At the DFT-HSE06 level, Cd on Ga's site next to In on Ga's site in wurtzite GaN [P63mc] (charge +1, spin 1, about C1 symmetry, nucleus: Cd with 4 N at 2.11 to 2.20 Å, part of the defect, 2.19 Å from the atom with the most spin) (remark: the isotropic part lacks core polarization) shows a smallest-magnitude eigenvalue of the ¹¹¹Cd hyperfine tensor A of 433 MHz, an intermediate-magnitude principal value of the ¹¹¹Cd hyperfine tensor of 441 MHz and a ¹¹¹Cd principal hyperfine coupling of largest magnitude of 500 MHz.